Simulation summary

1. ordered MgS$_{0.75}$Te$_{0.25}$ in Cm: DFT-HSE06 calculated lowest direct band-gap energy E$_{dir}$ 2.830 eV
2. ZnYScAl in F-43m: DFT-r2SCAN density of states within about 0.2 eV of the Fermi energy 0.555 states/eV per atom, Fermi velocity averaged over the Fermi surface 3.940 10⁵ m/s, direction-averaged Drude plasma frequency 3.426 eV, direction-averaged resistivity scaling figure of merit (ρ$_{0λ}$) 18.09 10⁻¹⁶ Ω m²
3. InB$_3$As$_2$SbP in Pm: WC density of states within about 0.2 eV of the Fermi energy 0.226 states/eV per atom
4. Mn$_2$VO$_4$ in C2/m: DFT-PBEsol (remark: not the ground state) compression modulus 155 GPa
5. GaSiO$_3$ in P-31m: HLE16 average electronic part of the relative permittivity 3.074, n$_∞$ (orientational average) 1.753, double refraction (n$_e$ − n$_o$) 0.068
6. Ca6ZrS8 in Fm-3m: DFT-r2SCAN (remark: without LO-TO splitting) top zone-centre optical mode 304 1/cm
7. Hg$_2$Be$_3$S$_5$ in R3m: DFT-HSE06 calculated lowest direct band-gap energy E$_{dir}$ 1.900 eV, hole effective mass m$_h$* harmonically averaged over directions 0.657 mₑ
8. SrTa$_2$O$_6$ in P4/mmm: DFT-HSE06 cell length a 3.927 angstrom, lattice parameter c 7.955 angstrom, crystal density 7.385 g/cc, nearest-neighbor distance averaged over all atoms 2.043 angstrom
9. Y$_4$SbP$_2$Se in P2/m, same cell size and shape as Y$_4$AsP$_2$Se: DFT-r2SCAN (remark: without LO-TO splitting) top zone-centre optical mode 317 1/cm
10. Y$_3$InS$_6$ in R3: DFT-r2SCAN cell length a 6.831 angstrom, lattice parameter c 18.29 angstrom, crystal density 3.868 g/cc, nearest-neighbor distance averaged over all atoms 2.654 angstrom
11. ZnPt$_2$Si$_2$ in C2/m: DFT-r2SCAN electron-phonon coupling constant λ 0.396, electron MFP at 300 K 9.062 nm
12. TeO$_2$ in C2, (100)-plane biaxial strain: -3%: r²SCAN+SOC E(ε) − E(0) 5.331 meV per atom, half-trace of the in-plane stress tensor (compression negative) -1.785 GPa
13. Rb2MgZnSTe2 in Cm: DFT (LDA) hole effective mass m$_h$* harmonically averaged over directions 0.479 mₑ
14. Ta6NiPt3 in Amm2, -1.5% biaxial strain in the (100) plane: HSE12s calculated energy band gap 0.00 eV
15. Ir2 Sc1 Ta1 in No. 65: mBEEF cell volume per atom 15.9 A^3/atom
16. Si$_{13}$C in I-4m2: DFT-HSE06 cell volume per atom 18.5 A^3/atom
17. GaPbIO$_6$ in P312, (0001)-plane biaxial strain: -0.5%: evGW0@r²SCAN calculated energy band gap 4.41 eV
18. LaY$_2$LuO$_6$ in P3m1: DFT-HSE06 elastic-constant Debye temperature T$_D$ 328.2 K
19. Gd$_3$ZrO in P-4m2, -4.5% [001] uniaxial strain: DFT-HSE06 density of states within about 0.4 eV of the Fermi energy 0.642 states/eV per atom, largest local magnetic moment (spin contribution) 7.164 μB, E(ε) − E(0) 14.80 meV per atom, uniaxial stress σ (positive in tension) -4.555 GPa
20. SrI$_2$ in P-62m: DD-RSH-CAM+SOC calculated lowest direct band-gap energy E$_{dir}$ 4.576 eV
21. MgAgZn$_2$ in P4/mmm: DFT-r2SCAN (ρλ)_c 9.074 10⁻¹⁶ Ω m²
22. VS$_2$ in R-3m: DFT-r2SCAN total magnetic moment per atom 0.32 μB/atom
23. NbW$_2$Au$_3$ in P4/mmm: r²SCAN+SOC formation energy 0.27 eV per atom
24. Sr$_2$Au$_2$ZnSi$_5$ in Amm2, +0.5% [100] uniaxial strain: DFT (LDA) density of states within about 0.2 eV of the Fermi energy 0.356 states/eV per atom, E(ε) − E(0) 0.085 meV per atom, uniaxial stress σ (positive in tension) 0.376 GPa